First-principles data

With HSE, we obtain for a near-interface V_In at the cation-terminated In0.5Ga0.5As(001)/Al2O3 interface (9.3 Å into the In0.5Ga0.5As from interface 2, the lower cation-terminated (001) face of In0.5Ga0.5As against Al2O3, at a site bonded to 4 As) (remark: one site in one model; the defect moves or rebonds away from this site; this method missed its lab check) an ε(+3/+1) − E_VBM, In0.5Ga0.5As of 0.11 eV, an Ec − E(+3/+1), In0.5Ga0.5As of 0.41 eV, a thermodynamic transition level ε(+3/+1) relative to the valence band maximum of amorphous Al2O3 of 1.98 eV, a depth of the (+3/+1) defect level below the conduction band edge of amorphous Al2O3 of 3.46 eV, an ε(+1/-2) − E_VBM, In0.5Ga0.5As of 0.43 eV and an Ec − E(+1/-2), In0.5Ga0.5As of 0.09 eV.